Simulation summary

HISS gives a complex of a Ge-on-Ga substitution and interstitial N (Ge(Ga)–N(i)) in wurtzite GaN (net spin 1 μB at charge +1 and 0 μB at charge 0) (remark: from an extrapolated curve; such barriers missed their lab check, and real ones can be far lower) a ΔEb for hole capture, q = 0 (classical, from potential energy curves along the configuration coordinate) of 0.49 eV.
LAK on r2SCAN geometries gives an H atom (neighbours In at 1.85 Å (which has 5 O), In at 1.89 Å (5 O); nearest O at 2.43 and 2.45 Å) at interstitial H (charge -1; as H on metal; nearest metals In at 1.9 Å, In at 1.9 Å, Zn at 2.3 Å, In at 2.7 Å and Ga at 3.3 Å) in amorphous In-Ga-Zn-O (In:Ga:Zn = 3:2:1) (remark: such values missed their lab check, which had only other elements; a learned potential made the glass; usually not the lowest form at this charge) a C_Q(²H) of 0.050 MHz and an electric field gradient asymmetry parameter of 0.67.
PBEsol on r2SCAN geometries predicts that Zn on Ta's site in Ta5N6 (space group P63/mcm) (the lowest of the inequivalent sites) (remark: not checked against measurements) has a Zn impurity formation energy, referenced to bulk Zn and bulk Ta of 1.73 eV.
LAK on r2SCAN geometries predicts that an H atom (of a hydroxyl; nearest O at 0.979 and 1.84 Å; its O has Ga at 1.88 Å (which has 4 O), Ga at 1.93 Å (5 O)) at an O vacancy holding two H (charge +2; as one H on metal and a hydroxyl; the missing O was bonded to 3 Ga; nearest metals Ga at 1.9 Å, Ga at 2.3 Å, Ga at 2.5 Å, Ga at 2.7 Å and Ga at 2.9 Å) in amorphous Ga2O3 (remark: such values missed their lab check, which had only other elements; a learned potential made the glass) has a C_Q(²H) of 0.246 MHz and an electric field gradient asymmetry parameter of 0.11.
r2SCAN predicts that a Zn atom (bonded to 4 O; 3.32 Å from the defect) at an O vacancy (charge +2; the missing O was bonded to 4 In; nearest metals In at 2.2 Å, In at 2.3 Å, In at 2.4 Å, In at 2.8 Å and Zn at 3.2 Å) in amorphous In-Zn oxide (In:Zn = 1:1) (remark: such values missed their lab check; a learned potential made the glass; the sign means little, as η is near 1) has a ⁶⁷Zn quadrupolar coupling constant C_Q of -23.1 MHz and an electric field gradient asymmetry parameter of 0.94.
rev-vdW-DF2//r2SCAN+rVV10 predicts that the etch step *AsH2 + *AsH → *As + AsH3(g) (AsH3 forming from AsH2 and a neighbouring AsH; once the site has reacted with 3 HBr) on bare InAs(110) (1.57 nm² cell) (remark: not checked against measurements; a higher saddle may lie on the way; the initial surface may have a lower form) has an activation energy Ea of 1.20 eV and an ETS − E_products(ads) of 0.53 eV.
r2SCAN on HSE06 geometries predicts that a complex of a C-on-Si antisite defect and a C-on-Si antisite defect (C(Si)–C(Si)) in 3C-SiC (3C polytype, charge +1, spin 1/2, about Cs symmetry, nucleus: C with 4 C at 1.57 to 1.67 Å, part of the defect, 1.57 Å from the atom with the most spin) has an integrated spin magnetization in the atom's Voronoi volume of -0.012 electrons.
r2SCAN+rVV10 gives 5-atom Mn cluster on the Ir(111) surface (lowest form found, unreacted with the surface) (remark: this method missed its lab check) a binding energy per atom relative to isolated adatoms (positive = bound) of 0.04 eV, an energy to remove one atom from the cluster as an isolated adatom of 0.17 eV, a per-atom atomization energy of the supported cluster, to free atoms and the bare surface of 3.99 eV and a splitting energy into 3-atom + 2-atom adsorbed clusters of 0.17 eV.
RPBE on rescaled r2SCAN geometries gives N migration by the interstitial mechanism in Mo2C (space group Pbcn) (at rest N takes a site of C and pushes that atom out) (remark: not checked against measurements; the lowest interstitial has a host atom off its site, which may take a high barrier to reach; in the undisturbed crystal it would dissolve less, bind to vacancies more strongly and perhaps move faster; reaching this path from the most stable site may cost more) a migration barrier for 3D diffusion without ZPE correction of 2.36 eV and a 3D diffusion barrier with r2SCAN zero-point correction of 2.38 eV.
r2SCAN-D4//ωB97X-D3(BJ) gives the gas-phase dissociative ionization e⁻ + W(CO)5(SMe2) → W(CO)5⁺ + Me2S + 2 e⁻ (remark: not checked against measurements) an Eth (thermochemical, 0 K) of 10.15 eV.
optB88-vdW on rev-vdW-DF2 geometries gives an ordered monolayer of the thiol C11H25NS (R-SH → RS* + ½ H2, R = 11-aminoundecyl) on unfunctionalized NiAl(110) (4.33 molecules per nm², 1 per cell) (remark: not checked against measurements) a monolayer formation energy per molecule from the uncoated substrate and the vapor (negative values favorable) of -2.41 eV.
r2SCAN with half a core hole predicts that an O atom (neighbours Ga at 1.83 Å (which has 4 O), Zn at 1.92 Å (4 O), Zn at 1.93 Å (4 O)) in amorphous In-Ga-Zn-O (In:Ga:Zn = 1:3:6) (defect-free, quenched sample 8, 1 eV broadening, energy scale calibrated to ZnO's measured peak) (remark: such values missed their lab check; a learned potential made the glass) has a X-ray absorption onset E_onset at the O K edge (0.25 Mb criterion) of 532.16 eV, an O K-edge absorption centroid position in the 528–548 eV window of 538.90 eV, a photon energy of the 1st of 3 absorption maxima at the oxygen K edge of 535.6 eV, an absorption peak position E_peak at the O K edge (peak 2 of 3) of 537.0 eV and an E_peak (O K-edge absorption, peak 3 of 3) of 543.1 eV.
HSE06 (partly with r2SCAN force constants) + T-matrix and Boltzmann transport gives a Mo-on-In substitution (Mo(In)) in w-InN (charge +3, no free-carrier scattering, 1e20 defects/cm³, averaged over directions) (remark: the same calculation in r2SCAN missed its lab check on dopants that give free carriers; the defect's scattering is probably a little low; the change in the bonds probably reaches beyond the atoms calculated; from a small supercell, whose images affect the defect strongly) a lattice thermal conductivity at 300 K with a boundary scattering length of 20 nm of 8.72 W/m-K, a lattice thermal conductivity at 300 K with a boundary scattering length of 100 nm of 17.3 W/m-K and a lattice thermal conductivity at 300 K with a boundary scattering length of 1000 nm of 32.6 W/m-K.
r2SCAN gives an O atom (bonded to 1 Ga and 2 Zn; 3.72 Å from the defect) at an O vacancy (charge +2; the missing O was bonded to 1 Ga and 3 Zn; nearest metals Zn at 2.0 Å, Zn at 2.4 Å, Zn at 2.6 Å, Ga at 2.6 Å and Zn at 3.0 Å) in amorphous oxide of Ga and Zn in the atomic ratio 1:5 (remark: not checked against measurements; a learned potential made the glass; without the cell's charged background, about 0.2 eV higher per unit of positive charge; with the core hole its sign may differ) an initial-state ΔBE(O 1s) vs. the O mean in the defect-free film of -0.45 eV and a defect-induced initial-state shift in the O 1s binding energy of the same atom of -0.09 eV.
PBE0-D3(BJ)/SMD//B3LYP-D4 predicts that the wet-etch step in which HF and H3O⁺ in water jointly break the In-O bond of the In2O3 cluster model InF2(H2O)-OIn(OH)2(H2O) (3 further explicit waters, etchant at 1 mol/L, its parts already together, a path on which the metal first binds the new group) (remark: this method missed its lab check; the metal has fewer neighbors than in many solids, so may react far more easily than its film; the metal may hold too few waters; ωB97M-V's barriers on metals are below measured ones; forms with a further bridge, which can be much lower, were left out) has a Gibbs free energy barrier at 25 °C (largest rise from the reactants or any preceding minimum) of 53.5 kJ mol⁻¹ and a log10 of the pseudo-first-order Eyring rate constant per bond in s⁻¹ at 25 °C and 1 mol/L preassociated etchant of 3.4.
PBEsol ΔSCF on r2SCAN geometries predicts that a complex of a Mg-on-B substitution and an interstitial H atom (Mg(B)–H(i)) in BN (space group F-43m, #216) (charge 0, atom: N with 1 H at 0.99 Å, 3 B at 1.59 to 1.60 Å and 1 Mg at 1.84 Å, 1.0 Å from the defect) (remark: such values missed their lab check) has a N 1s binding energy shift with respect to the pristine bulk of 0.58 eV.